Within r2SCAN+rVV10, TaWSe4 (P2/m) is found to have a N(E) within ~0.2 eV of EF of 0.482 states/eV per atom.

PdNiSi2 (Pmn21, No. 31) (+1.8% shear strain between [001] and [100]) was studied in PW91, where its N(E) within ~0.2 eV of EF equals 0.308 states/eV per atom.

CaCd (Pm-3m, No. 221) (on the lattice of SrCd) was studied in r2SCAN, where its N(E) within ~0.2 eV of EF equals 0.703 states/eV per atom and its avg. Fermi velocity vF equals 7.364 10⁵ m/s.

Ca2MgPdCu (Imm2, No. 44) was studied in PBE, where its N(E) within ~0.2 eV of EF equals 0.541 states/eV per atom.

Nb2CN (P4/nmm, No. 129) was studied in PBE, where its N(E) within ~0.2 eV of EF equals 0.432 states/eV per atom.

Fe5Co2PdNi2 (P4/mmm) was studied in PBE, where its N(E) within ~0.2 eV of EF equals 1.144 states/eV per atom, its DOS spin polarization near EF equals -73.53 % and its maximum atom-resolved spin moment equals 2.876 μB.

IrCuSbAs (P3m1, No. 156) was studied in PBEsol, where its N(E) within ~0.2 eV of EF equals 0.635 states/eV per atom and its avg. Fermi velocity vF equals 5.243 10⁵ m/s.

Within r2SCAN, Re3B (Cmcm, No. 63) (-2.25% biaxial strain in the (001) plane, other dimensions held) is found to have a N(E) within ~0.2 eV of EF of 0.525 states/eV per atom and a mean biaxial stress (tension positive) of -22.83 GPa.

Within revPBE, rock-salt indium nitride (remark: doubtful) is found to have a N(E) within ~0.2 eV of EF of 0.018 states/eV per atom.

ordered Al0.75In0.25 (I4/mmm, No. 139) (+2% biaxial strain in the (001) plane) was studied in LDA, where its N(E) within ~0.2 eV of EF equals 0.407 states/eV per atom and its avg. Fermi velocity vF equals 13.55 10⁵ m/s.

Nb2Si3C3Sn2 (P3m1) was studied in r2SCAN, where its N(E) within ~0.2 eV of EF equals 0.613 states/eV per atom.

NaLaRu2O6 (Imm2) was studied in TPSS, where its N(E) within ~0.2 eV of EF equals 0.364 states/eV per atom, its DOS spin polarization near EF equals -67.19 % and its maximum atom-resolved spin moment equals 1.370 μB.